Calculated properties

r²SCAN predicts that the SrRuO4(001) surface (space group I41/a) (top layer 2 O, then SrRu) has an energy of filled surface states above the top of the valence band of 0.10 eV and an isotropic part of the surface stress tensor (positive for tension) of 0.7 N/m.
r2SCAN+U gives the (100) surface of Co2Mn3O8 (space group Pmn21) (ending in O over O (out of MnO), Mn (out of MnO) and Co2MnO4) an energy of filled surface states above the top of the valence band of 0.22 eV, a lowest empty surface level below the bottom of the conduction band of 0.53 eV and an isotropic part of the surface stress tensor (positive for tension) of 0.5 N/m.